DFT results

| Formula | System | Theory | Remark | Intensity-weighted centroid of the harmonic frequencies [cm-1] |
|---|---|---|---|---|
| low-cristobalite SiO$_{2}$(101) (single-silanol coverage: 4.9 nm⁻²) | band of the Si-O stretch of OH bonded to Si (mixed with the bend of OH bonded to Si; motion of the slab's own bonds; 8 modes per cell) at the reacting site before the step O-H* + SiPh(OMe)3 → O-SiPh(OMe)2* + MeOH, 1.6 nm² per periodic cell | rev-vdW-DF2 | such values missed their lab check in r2SCAN+rVV10 | 898 |